{"formula": "the aqueous cleavage of the Si-N bond of Si(NHSiH3)2F-NHSiH3 (a cluster model of silicon nitride) by H2SO4", "case": "3 further explicit waters, etchant at 1 mol/L, its parts already together, associative path", "xc": "r2SCAN-D4/SMD//B3LYP-D4", "remark": "this method missed its lab check; the change with temperature is unreliable; another path, with a much lower barrier, may be taken instead; ωB97M-V's Si-N barriers are far below those from measured etch rates", "decadic logarithm of the Eyring–Polanyi rate per bond in s⁻¹ at 80 °C with the pre-formed etchant complex at 1 mol dm⁻³": 7.5, "decadic logarithm of the Eyring–Polanyi rate per bond in s⁻¹ at 160 °C with the pre-formed etchant complex at 1 mol dm⁻³": 6.7}
{"formula": "the aqueous cleavage of the Si-O bond of Si(OSiH3)2(OH)-OSiH3 (a cluster model of SiO2) by acid hydrolysis with H3O⁺", "case": "3 further explicit waters, etchant at 1 mol/L, associative path", "xc": "DLPNO-CCSD(T)/CBS//B3LYP-D4 plus ωB97M-V/SMD solvation", "remark": "this method missed its lab check; the change with temperature is unreliable; probably too high, as the hydronium must stay beside the bond", "base-10 logarithm of the per-bond Eyring rate in s⁻¹ at 80 °C and an etchant concentration of 1 mol L⁻¹": -3.2, "base-10 logarithm of the per-bond Eyring rate in s⁻¹ at 160 °C and an etchant concentration of 1 mol L⁻¹": -2.2}
{"formula": "splitting of Si(CH3)(OH)2–OH (a cluster mimicking low-k organosilica) at the Si–O bond by HF2⁻ under aqueous conditions", "case": "extra explicit waters: 3, etchant: 1 M, mechanism: associative", "xc": "r2SCAN-D4/SMD//B3LYP-D4", "remark": "this method missed its lab check; the change with temperature is unreliable", "base-10 logarithm of the per-bond Eyring rate in s⁻¹ at 80 °C and an etchant concentration of 1 mol L⁻¹": 2.9}
{"formula": "Ge-Ge scission by H2O(l) (Ge model cluster: GeH(GeH3)2-GeH3)", "case": "direct mechanism in pure water, no adduct, 3 extra explicit H2O", "xc": "LC-ωPBE-D3(BJ)/SMD//B3LYP-D4", "remark": "this method missed its lab check; the change with temperature is unreliable; rough, as its top isn't a saddle; ωB97M-V's barriers for Ge and SiGe are far above those from measured etch rates", "decadic logarithm of the Eyring–Polanyi rate per bond in s⁻¹ at 80 °C in neat water": -16.4, "decadic logarithm of the Eyring–Polanyi rate per bond in s⁻¹ at 160 °C in neat water": -12.3}